Task: estimate the r²SCAN+rVV10 result for a surface Cu atom (bonded to 9 Cu, and to F of the adsorbate; 0.1 Å above the adsorbate-free surface's top heavy atom; one of 2 alike) beside intact adsorbed GaF3 on bare Cu(111) (coverage 1.14 per nm²).
Answer: shortest Cu-Cu bond distance 2.50 Å, Cu-Cu bond length (max) 2.60 Å and length of the Cu-F bond to the adsorbed species 2.06 Å